Calculated properties

Calculations on Sn₂Ge₉Si₅ (space group R3m) with PET-OMat-S (machine-learned potential) yield a wavenumber of the lowest-lying optical phonon at the Brillouin zone centre (negative if imaginary) of 30.01 cm⁻¹.
With SevenNet-0 (machine-learned potential), we obtain for La₂OsCuSi₄ (space group Amm2) a wavenumber of the lowest-lying optical phonon at the Brillouin zone centre (negative if imaginary) of 55.61 cm⁻¹.
Calculations on Sn₂PtS₃Se₃ (space group P3m1) with MACE-MPA-0+D3(BJ) (machine-learned potential) yield a wavenumber of the lowest-lying optical phonon at the Brillouin zone centre (negative if imaginary) of 21.01 cm⁻¹.
With PET-MAD-S 1.6 (machine-learned potential), we obtain for CaPt₂AlSi (space group P4/nmm) a wavenumber of the lowest-lying optical phonon at the Brillouin zone centre (negative if imaginary) of 53.74 cm⁻¹.